First-principles data

compound; symmetry; case; method; remark; result
α-Al2O3 (0001) (hydroxylated, bridging OH: 15.3 nm⁻²); -; "surface O atom (bonded to H and 2 Al, and to Al of the adsorbate; donating 2 H bonds to O; 0.1 Å above the adsorbate-free surface's top heavy atom) beside intact adsorbed AlH3(NEtMe2), at a coverage of 0.73/nm²"; r2SCAN on r2SCAN+rVV10 geometries; -; "initial-state Bader charge of O (no core hole) -1.56 e; Bader atomic charge q(O) in the core-hole final state, hole charge counted -1.14 e"
monoclinic HfO2; P21/c; Ti on Hf's site next to interstitial N, charge -1, on the O site with 3 Hf at 2.04 to 2.14 Å; r²SCAN; -; "Bader effective charge of an individual O atom at a distance of 2.9 Å from the defect center -1.34 e; Bader effective charge of an individual Hf atom at a distance of 3.0 Å from the defect center 2.61 e; Bader effective charge of an individual O atom at a distance of 3.2 Å from the defect center -1.27 e; avg. Bader charge (3 O sites, 3.4 Å from defect center) -1.31 e; Bader effective charge of an individual Hf atom at a distance of 3.6 Å from the defect center 2.65 e; Bader effective charge of an individual Hf atom at a distance of 3.7 Å from the defect center 2.64 e"
amorphous SiO2 with 4.1 OH groups/nm²; -; "surface O atom (bonded to Si, and to Ge of the adsorbate; 0.3 Å below the adsorbate-free surface's top heavy atom; one of 2 alike) beside the adsorbed product of the step O-H* + O-GeI3* → (O)2GeI2* + HI (earlier: GeI4 binds at O-H and loses I as HI), at a coverage of 0.69/nm²"; r2SCAN on r2SCAN+rVV10 geometries; "one small patch, and a learned potential made the glass; the surface is metastable, as it has a lower form; the product may have lower forms"; "initial-state Bader charge of O (no core hole) -1.42 e; Bader atomic charge q(O) in the core-hole final state, hole charge counted -0.82 e; highest minus lowest initial-state O 1s core-level shift (CLS) among like atoms 0.20 eV"